Within rev-vdW-DF2, In-for-S substitution in a freestanding 2H-phase MoS2 monolayer (remark: a lower bound, as the guest's own compounds aren't counted; not checked against measurements) is found to have a formation energy when neutral (Mo-rich, with In from solid In) of 1.47 eV and a formation energy when neutral (S-rich, with In from solid In) of 2.81 eV.